Computed values

HgNa₂Se₂ (space group C2/m) | hybrid DFT (HSE06) | calculated band gap 2.53 eV
C₁₆Si₁₅Ti (space group P3m1) | r²SCANh | calculated band gap 2.93 eV
GaMnPdRh (space group I4̄m2) | DFT (r2SCAN) | calculated band gap 0.00 eV
HgO₆TeTi (space group P312) | hybrid DFT (HSE06) | calculated band gap 2.73 eV